Within r²SCAN, Ni9Ti2Y (P4/mmm, tetragonal) is found to have a permittivity at 633 nm (ε1) of 1.5 and a permittivity at 633 nm (ε2) of 43.
Within r²SCAN, CrPtZn2 (Fm-3m, cubic) is found to have an electrons per atom (filled shells, Cr 3d) of 5.2, a band centre from the Fermi level (filled shells, Cr 3d) of -1.92 eV, an electrons per atom (filled shells, Pt 5d) of 9.3, a band centre from the Fermi level (filled shells, Pt 5d) of -3.60 eV, an electrons per atom (filled shells, Zn 3d) of 10 and a band centre from the Fermi level (filled shells, Zn 3d) of -7.47 eV.
AgTe3Y4 (Cmmm, orthorhombic) was studied in r2SCAN+rVV10, where its interband ε2 (0.5 eV) equals 34, its interband ε2 (0.75 eV) equals 30, its interband ε2 (1 eV) equals 21, its interband ε2 (1.25 eV) equals 14, its interband ε2 (1.5 eV) equals 11 and its interband ε2 (2 eV) equals 7.7.
Al3Sc4Zn (R-3m, rhombohedral) was studied in r²SCAN, where its unscreened plasma energy of free electrons equals 3.51 eV, its least unscreened plasma energy over polarisations equals 3.45 eV, its lowest plasmon equals 14.24 eV, its plasmonic quality −ε1/ε2 at 633 nm equals 0.02, its sunlight absorbed by an opaque piece equals 45 % and its daylight through a 10 nm film equals 19 %.